{"formula": "AsH3 adsorbed on bare α-quartz SiO2(0001), closed by siloxane bridges", "case": "coverage 0.70 per nm², intact", "xc": "r2SCAN+rVV10", "deformation energy of the surface [eV]": 0.00, "adsorbate strain energy (distortion/interaction analysis) [eV]": 0.00, "interaction energy of the strained adsorbate and surface in the distortion/interaction analysis [eV]": -0.17, "non-local van der Waals contribution to the adsorption energy [eV]": -0.12, "change in zero-point vibrational energy on adsorption [eV]": 0.03, "top harmonic vibrational wavenumber of the adsorbate [cm-1]": 2203}